Calculated properties

[r²SCAN] Al4 Ga5 Zn2 (No. 2): elastic constant (C44) = 7.5 GPa, elastic constant (C55) = 5.9 GPa, elastic constant (C66) = 7.8 GPa, elastic constant (C14) = 0.2 GPa, elastic constant (C15) = 0.8 GPa, elastic constant (C16) = 0.3 GPa
[r²SCAN] In1 Nb1 O4 (No. 65): elastic constant (C11) = 478 GPa, elastic constant (C12) = 35.7 GPa, elastic constant (C13) = 158 GPa, elastic constant (C22) = 279 GPa, elastic constant (C23) = 120 GPa, elastic constant (C33) = 451 GPa
[r²SCAN] In1 Ir1 Mg1 Pd1 (No. 216) (remark: elastically unstable): elastic constant (C11) = 143 GPa, elastic constant (C12) = 157 GPa, elastic constant (C44) = 89.2 GPa
[r2SCAN+U+rVV10] NiPNO5 (Pmn21) (remark: elastically unstable): elastic constant (C11) = 188 GPa, elastic constant (C12) = 15.6 GPa, elastic constant (C13) = 9.0 GPa, elastic constant (C22) = 26.5 GPa, elastic constant (C23) = 12.5 GPa, elastic constant (C33) = 49.7 GPa
[r²SCAN] La3Sn4 (Cmcm): elastic constant (C44) = 29.1 GPa, elastic constant (C55) = 45.5 GPa, elastic constant (C66) = 35.6 GPa
[r²SCAN] Dy3SbO3 (C2/m): elastic constant (C44) = 44.5 GPa, elastic constant (C55) = 53.4 GPa, elastic constant (C66) = 50.1 GPa, elastic constant (C15) = 6.5 GPa, elastic constant (C25) = 3.9 GPa, elastic constant (C35) = -8.7 GPa
[r2SCAN+rVV10] C16H20N4O4 (No. 2): elastic constant (C11) = 19.4 GPa, elastic constant (C12) = 8.6 GPa, elastic constant (C13) = 15.3 GPa, elastic constant (C22) = 21.1 GPa, elastic constant (C23) = 14.4 GPa, elastic constant (C33) = 43.1 GPa
[r²SCAN] Ag1 Ca5 O6 (No. 12): elastic constant (C11) = 187 GPa, elastic constant (C12) = 69.3 GPa, elastic constant (C13) = 66.6 GPa, elastic constant (C22) = 223 GPa, elastic constant (C23) = 75.6 GPa, elastic constant (C33) = 206 GPa
[r2SCAN+rVV10] La1 Sr3 Te4 (No. 65): elastic constant (C44) = 15.8 GPa, elastic constant (C55) = 48.1 GPa, elastic constant (C66) = 15.9 GPa
[r²SCAN] gamma-brass Rh2Zn11: elastic constant (C11) = 199 GPa, elastic constant (C12) = 79.8 GPa, elastic constant (C44) = 49.4 GPa
[r2SCAN+U] Co1 F6 Mg1 (No. 148): elastic constant (C11) = 79.2 GPa, elastic constant (C12) = -5.5 GPa, elastic constant (C13) = 35.3 GPa, elastic constant (C33) = 114 GPa, elastic constant (C44) = 59.3 GPa, elastic constant (C14) = -25.2 GPa
[r²SCAN] F1 O4 V1 Zr1 (No. 12): elastic constant (C11) = 216 GPa, elastic constant (C12) = 67.8 GPa, elastic constant (C13) = 117 GPa, elastic constant (C22) = 252 GPa, elastic constant (C23) = 63.2 GPa, elastic constant (C33) = 224 GPa
[r²SCAN] Bi1 La1 O3 (No. 148): elastic constant (C15) = -7.9 GPa
[r2SCAN+rVV10] C6H4CaN2O5 (No. 14): elastic constant (C11) = 61.4 GPa, elastic constant (C12) = 10.6 GPa, elastic constant (C13) = 20.2 GPa, elastic constant (C22) = 62.9 GPa, elastic constant (C23) = 28.5 GPa, elastic constant (C33) = 83.6 GPa
[r²SCAN] Ca1 Ge2 Ir1 (No. 63): elastic constant (C11) = 126 GPa, elastic constant (C12) = 67.3 GPa, elastic constant (C13) = 69.7 GPa, elastic constant (C22) = 182 GPa, elastic constant (C23) = 107 GPa, elastic constant (C33) = 105 GPa
[r²SCAN] Au2 Pd1 Pt1 Sr8 (No. 10): elastic constant (C11) = 36.4 GPa, elastic constant (C12) = 14.8 GPa, elastic constant (C13) = 18.6 GPa, elastic constant (C22) = 36.2 GPa, elastic constant (C23) = 19.9 GPa, elastic constant (C33) = 37.9 GPa